Computed values

[r²SCAN+rVV10] P63/mmc VP(10-10) on Fm-3m Cu(110), fit 4: work of separation = 2.52 J/m², shortest distance across = 2.15 Å, contact potential = 0.342 eV
[r²SCAN] Heusler AlAu2Sc: density = 11.01 g/cm³, energy above competing phases = 30 meV/atom, cohesive energy = 4.35 eV/atom, states at Fermi level = 0.44 per eV per atom
[a dielectric-dependent hybrid+SOC] β-Ga2O3/β-AlGaO3 heterostructure, (010) orientation, at the in-plane lattice constant of β-Al0.5Ga1.5O3 (remark: this method failed a lab check: barrier for holes): hole barrier from the first layer into the second = -9.52e-05 eV
[r²SCAN+rVV10] cubic GaAs(110)/monoclinic La2Si2O7(011): work of separation = 0.634 J/m², shortest distance across = 1.94 Å, interface dipole = 2.36 eV